First-principles data

1. HfZr2Nb2N5 [R3m], +1.6% biaxial strain in the (0001) plane: PBE calculated bandgap 0.00 eV